Simulation summary

Compound  Symmetry  System  measured  Functional  Remark  Result
zinc-blende SiC (3C, F-43m) with 3.12% Sb substitution on the C sublattice (1.5×10²¹ dopants/cm³)  -  periodic charge-neutral doping, pristine r2SCAN lattice constants, SOC not included  -  r2SCAN  the same calculation in HSE06 missed its lab check  calculated energy gap change of the dopant-free host with an equal number of excess electrons in a homogeneous neutralizing background -0.013 eV; optical effective mass for the same electron doping modelled by a uniform neutralising background instead of dopants 0.371 m_0; bare plasma energy of the jellium-doped host at the same electron density 2.37 eV
Si(100)-(2×1), with one OH and one H on each dimer, and every OH on the same side of the row  -  surface O atom (bonded to H and Si, and to Ga of the adsorbate; donating an H bond to O; level with the adsorbate-free surface's top heavy atom) beside intact adsorbed GaMe3, coverage 0.85 per nm²  -  PBEsol ΔSCF on r²SCAN+rVV10 geometries  its lab check passed, but had no case like this  O 1s core-electron binding energy (CEBE) from the adsorbate-free substrate's vacuum level on a scale anchored to one measured line 536.88 eV
otherwise H-covered Si(001)-2×1, with one C atom as the first atom's partner in its dimer  -  reaction Cl* + H* → HCl(g) (recombinative desorption) at neighbouring atoms of two dimers in one row (Si-Cl and Si-H), 2.36 nm² cell  -  r²SCAN+rVV10  the saddle may be that of another motion  TS distance between the Cl and H atoms that become bonded 1.28 Å; R(Si-H) in the transition-state geometry, bond broken 4.88 Å; R(Si-Cl) in the transition-state geometry, bond broken 2.88 Å; lower bound on the magnitude of the imaginary frequency at the transition state 124 cm-1
atomic hydrogen on the bare Cu(100) surface  -  adsorbate density 0.99 nm^-2  -  r²SCAN+rVV10  this method missed its lab check  E_slab+ads − E_slab − E_ads,free -2.65 eV; ΔE_ads relative to ½ H2(g) -0.32 eV
cluster of 2 Al atoms on α-cristobalite SiO2(101) with 4.9 surface F per nm²  -  -  -  r²SCAN+rVV10  this method missed its lab check; reactions weren't searched for, so a lower one may exist  energy of a surface-bond-breaking form relative to the ground-state intact form -1.49 eV
seventh intermediate in the aqueous cleavage of the Si-N bond of Si(NH2)2F-NHSiH3 (a cluster model of silicon nitride) by NH2OH (by its O)  -  3 further explicit waters, etchant at 1 mol/L, associative path; at this point: adduct  -  B3LYP-D4/C-PCM  -  d(Si–N) for the bond to the leaving group 2.039 Å
unsupported 8-cation-layer (101) slab cleaved from ferroelectric o-HfO2 (Pca21)  -  polar axis: c, biaxial strain: -3%, adsorbates per 34 Å² cell: 1 OH⁻ (positive face) + 1 H⁺ (negative face)  -  HSE06 on r²SCAN+rVV10 geometries  not checked against measurements  specific surface energy (mean of both faces, relative to the equally strained crystal and free H2O at 0 K) 1.13 J/m2; energy relative to the bulk monoclinic (P21/c) phase without strain and free H2O at 0 K 461.4 meV per cation; relative energy of the identically strained bulk counterpart (unstrained monoclinic P21/c bulk taken as zero) 160.3 meV per cation
the gas-phase dissociative electron attachment e⁻ + Hf(CF3)Cl3 → Hf(CF3)Cl2⁻ + Cl  -  -  -  ωB97M-V//ωB97X-D3(BJ)  not checked against measurements; spin-contaminated  minimum energy thermochemically required for the reaction at 0 K 3.77 eV
bare NiSi(010), in the setting Pnma, whose b is the shortest axis  -  surface Ni atom (bonded to H and 4 Si, and to Si of the adsorbate; 0.3 Å above the adsorbate-free surface's top heavy atom) beside intact adsorbed SiH(NMe2)3, coverage 0.89 per nm²  -  r²SCAN ΔSCF on r²SCAN+rVV10 geometries  its lab check passed, but had no case like this; the thin slab distorts; the surface is metastable, as it has a lower form; at best metastable, as a reacted form is lower  EB(Ni 2p3/2) − EB(substrate Ni 2p3/2) 0.07 eV; initial-state component of the Ni 2p3/2 binding energy shift with respect to the substrate line -0.05 eV; core-hole screening contribution to the Ni 2p3/2 BE shift relative to the substrate signal 0.12 eV
Si3N4/Si(001)  -  Si atom (bonded to 2 N at 1.65 to 1.77 Å and 2 Si at 2.38 to 2.40 Å; 1.6 Å from the defect's centre; 1.0 Å into the Si from the interface) at an N dangling bond (backed by two Si) (charge -1; 0.3 Å into the amorphous Si3N4 from the interface) in a stack  -  PBEsol ΔSCF on HSE06 geometries  atoms' shifts narrowly missed their lab check; one small model of the interface; the frozen core made Si's shifts 12% too large in test molecules  Si 2p core-level shift relative to the same atom in the defect-free structure -0.91 eV; initial-state Si 2p binding energy shift relative to the same atom in the defect-free structure -0.94 eV; final-state (screening) contribution to the Si 2p binding energy shift relative to the same atom in the defect-free structure 0.03 eV
gas-phase reaction As(NMe2)2 → As(NMe2) + NMe2  -  -  -  a collision-limit estimate on ωB97M-V//PBE0-D3(BJ)  not checked against measurements; spin-contaminated; a ground state's spin is unsure  log₁₀ of the upper-bound high-pressure-limit rate coefficient in s⁻¹ at 200 °C -6.7; log₁₀ of the upper-bound high-pressure-limit rate coefficient in s⁻¹ at 300 °C -2.2; log₁₀ of the upper-bound high-pressure-limit rate coefficient in s⁻¹ at 400 °C 0.8
the gas-phase ligand exchange Rh(acac)(cod) + Si2H6 → RhH(cod) + CH3C(O)CHC(CH3)OSiH2SiH3  -  acac: acetylacetonate, cod: 1,5-cyclooctadiene  -  transition-state theory with Eckart tunneling on r²SCAN-D4//ωB97X-D3(BJ)  not checked against measurements  log₁₀[k∞(100 °C)/(cm³ molec⁻¹ s⁻¹)] -29.9; log₁₀[k∞(200 °C)/(cm³ molec⁻¹ s⁻¹)] -25.1; log₁₀[k∞(300 °C)/(cm³ molec⁻¹ s⁻¹)] -22.3; log₁₀[k∞(400 °C)/(cm³ molec⁻¹ s⁻¹)] -20.9
Ir adatom on free-standing graphene with a divacancy having 4 edge C atoms substituted by O  -  -  -  r²SCAN+rVV10  not checked against measurements; a trap on the path costs more to leave  energy barrier for passing through the monolayer from the landing site 0.87 eV
H-covered Si0.5Ge0.5(100)-(2×1) in which both atoms of every dimer carry one H each  -  reaction Si-H* + SiH2Cl2 → Si-Cl* + SiH3Cl, A = 1.22 nm², P = 10 Pa  -  transition-state theory on r²SCAN+rVV10  this method missed its lab check on sticking probabilities; one random arrangement of the alloy; with estimated vibrations  log10(net TOF / s⁻¹) at 150 °C, without competing reactions -14.1; log10(net TOF / s⁻¹) at 250 °C, without competing reactions -11.3; log10(net TOF / s⁻¹) at 350 °C, without competing reactions -9.4; log10(net TOF / s⁻¹) at 450 °C, without competing reactions -8.0
oxidative addition step Ir(acac)(CO) (g) + CH4 (g) → IrH(acac)(CH3)(CO) (g)  -  acac: acetylacetonate  -  ωB97X-D3(BJ)  -  entropy of reaction at 298 K and 1 bar -132.3 J/(mol K); ZPE correction to ΔH_rxn 0.7 kJ/mol
gas-phase MoBr4···AlH(CH3)2 adduct formed prior to ligand exchange to MoHBr3 and Al(CH3)2Br  -  spin multiplicity 3  -  ωB97X-D3(BJ)  -  r_Mo–Br (bond cleaved in the reaction) 2.46 Å; MBO of the Mo–Br bond that breaks in the reaction 0.86; r_Al–H (bond cleaved in the reaction) 1.58 Å; MBO of the Al–H bond that breaks in the reaction 0.97; molybdenum–hydrogen distance for the bond that the reaction forms 3.59 Å; Mayer bond order of the Mo–H bond formed in the reaction 0.00
O3 adsorbed on bare bixbyite In2O3(111)  -  coverage 0.56 per nm², reacted: split into O2 (on In) and O (on In and O), 1 O-O bond opened  -  rev-vdW-DF2//r²SCAN+rVV10  other products may be lower  adsorption energy with surface reaction, referenced to the gas-phase molecule (exothermic negative) -0.83 eV
gaseous MnBr3⁻  -  sextet, anion of: manganese tribromide  -  ωB97X-D3(BJ)  -  charge on the Mn atom from Hirshfeld population analysis (HPA) 0.25 e; charge on each bromine atom by Hirshfeld partitioning -0.42 e; Hirshfeld spin population on the Mn atom 4.65; Hirshfeld ρs per Br atom 0.12
gaseous Mo(iPrCp)  -  name: (isopropylcyclopentadienyl)molybdenum  -  ωB97M-V//ωB97X-D3(BJ)  not checked against measurements  IE_ad (rearranged cation structure) 5.44 eV; EA (vertical) 0.78 eV; adiabatic EA 0.97 eV; vertical electron detachment energy of the anion 1.01 eV
amorphous indium gallium zinc oxide with an atomic ratio of In:Ga:Zn = 1:1:2  -  O atom (bonded to 3 In and 1 Zn; 2.64 Å from the defect) at interstitial H (charge -1; as a hydroxyl; nearest metals Ga at 2.3 Å, Zn at 2.4 Å, Zn at 2.5 Å, Ga at 2.6 Å and In at 2.8 Å)  -  r2SCAN  not checked against measurements; a learned potential made the glass; metals trap two of the electrons, and in HSE06 such forms are almost never as stable as charge +1; includes a lasting rearrangement of the glass; without the cell's charged background, about 0.2 eV higher per unit of positive charge; with the core hole its sign may differ  initial-state oxygen 1s core-electron binding energy minus its mean value in the film without defects -0.38 eV; O 1s binding energy shift in the initial-state approximation, relative to the same atom without the defect -0.17 eV
gas-phase reaction MoBr4 + H2 → MoHBr3 + HBr  -  -  -  transition-state theory on r²SCAN-D4//ωB97M-V  not checked against measurements; the saddle lies below the separated products; oxidative addition wasn't searched  log10 of the pseudo-first-order rate coefficient (s⁻¹) at 200 °C under 100 Pa of the co-reactant -7.7; log10 of the pseudo-first-order rate coefficient (s⁻¹) at 300 °C under 100 Pa of the co-reactant -5.5; log10 of the pseudo-first-order rate coefficient (s⁻¹) at 400 °C under 100 Pa of the co-reactant -3.9
hydroxylated monoclinic ZrO2(-111), with 4.5 bridging OH per nm²  -  surface O atom (bonded to H, and to Cl of the adsorbate; donating an H bond to O; 1.2 Å above the adsorbate-free surface's top heavy atom) beside reacted Cl2 (split into Cl (on Zr) and ClHO (with OH from the slab, on Zr)), coverage 0.75 per nm²  -  r²SCAN on r²SCAN+rVV10 geometries  other products may be lower; less sure, as electrons probably drifted into a level that the hole pulls down  Bader charge of O with the core hole (hole charge included) -0.61 e
Si-terminated fluorite CoSi2(111) roughened by 0.75 monolayer of its own atoms on random lattice sites  -  2-sample average, termination cut with the top plane 0.77 Å above the next (Co) plane, 147 Å² surface supercell  -  r²SCAN + Boltzmann transport  this method missed its lab check on pure metals  degree of diffuse electron scattering, 1 - p (0 when purely specular) 0.780; resistivity increase due to surface scattering times film thickness, per surface, for thick films 14.73 μΩ cm nm
the reaction CH3CH2CH2* → CH3CHCH2* + H* on Si-terminated tetragonal MoSi2(112)  -  -  -  RPBE//rev-vdW-DF2  the barrier may be too low, as DFT didn't follow the whole path  barrier height from the adsorbed reactant to the transition state 1.89 eV
tantalum metal  Im-3m  (210) facet, off-cut from (110), not reconstructed  Ta (Im-3m): mean surface energy = 2.5 J/m² (solid at melting point)  RPBE on rescaled PBEsol geometries  not checked against measurements  specific surface energy 2.37 J/m2
(0001) surface of β-Si3N4 covered by 6.0 NH2 and 6.0 NH per nm²  -  reaction N-SiH2Cl* + NH3 → N-SiH2(NH2)* + HCl (co-reactant's ligand exchange; following N-H* + SiH2Cl2 → N-SiH2Cl* + HCl; the grafted Si is bonded to one NH of the surface), 1.50 nm² surface cell  -  rev-vdW-DF2//r²SCAN+rVV10  not checked against measurements  ΔE_ads before reaction (negative if bound) -0.29 eV; E(separated products) − E(separated reactants) 0.59 eV; reaction energy excluding product desorption (separated reactants to adsorbed products) 0.05 eV; E_des of the gaseous product 0.53 eV
InGaZnO4 in the amorphous phase  -  O atom (bonded to 3 In and 1 Ga; 3.23 Å from the defect) at an O vacancy holding one H (charge -1; as H on metal; the missing O was bonded to 1 In, 1 Ga and 1 Zn; nearest metals In at 1.9 Å, Ga at 2.1 Å, Zn at 2.1 Å, Ga at 2.8 Å and Ga at 3.2 Å)  -  HSE06 on r²SCAN geometries  such values missed their lab check; a learned potential made the glass; it may ionize in a larger cell; metals trap two of the electrons, and in HSE06 such forms are almost never as stable as charge +1  C_Q(¹⁷O) 2.43 MHz
diamond-cubic Ge  Fd-3m  Au on Ge's site, charge -1, no free-carrier scattering, 1e20 defects/cm³  -  HSE06 (partly with r²SCAN force constants) + T-matrix and Boltzmann transport  the same calculation in r2SCAN missed its lab check on dopants that give free carriers; rough, as its electronic state depends on the k-points; the force constants are rough  κ_lat at room temperature with the defects modeled as pure mass disorder 43.1 W m⁻¹ K⁻¹; lattice thermal conductivity at room temperature with defect scattering from force-constant changes only 26.6 W m⁻¹ K⁻¹
diffusion of the pair of substitutional O and a vacancy on N sites in bulk rock-salt TiN  -  -  -  RPBE  not checked against measurements  migration activation energy 3.01 eV
clean (110) surface of tungsten  -  reaction Mo(C6H6)2 → Mo(C6H6)* + C6H6*, 1.13 nm² supercell  -  optB88-vdW//r²SCAN+rVV10  r2SCAN+rVV10 missed its lab check on barriers; a higher saddle may lie on the way; a structure isn't fully relaxed; crowded by its periodic images  saddle-point energy relative to the isolated reactants -2.77 eV
borophosphosilicate glass (Si28B6P4O75, B:P:Si = 3:2:14)  -  reaction Si-O + H2O → Si-OH + H-O of one molecule with one Si-O bond, local geometry of one site picked for a low-energy final state: 1.65 Å bond from the attacked Si (4 O ligands) to the leaving O (bound to 1 P and 1 Si, 137° apart)  -  r²SCAN+rVV10  this method missed its lab check on reaction energies; the glass is a bond-switching model  ΔG of reaction at 25 °C, 1 bar per gas -0.16 eV; ΔG of reaction at 400 °C, 1 bar per gas 0.46 eV; ΔG of reaction at 900 °C, 1 bar per gas 1.24 eV
the reaction CH2NC* → CH2* + CN* on Ni-terminated δ-Ni2Si(100) (axes b < a < c)  -  -  -  harmonic transition-state theory on RPBE//rev-vdW-DF2  -  log10(k1/s⁻¹), forward step, T = 200 °C 4.5; log10(k1/s⁻¹), forward step, T = 300 °C 6.0; log10(k1/s⁻¹), forward step, T = 400 °C 7.0; base-10 logarithm of the per-site reverse rate constant in s⁻¹ at 300 °C and unit coverages 3.0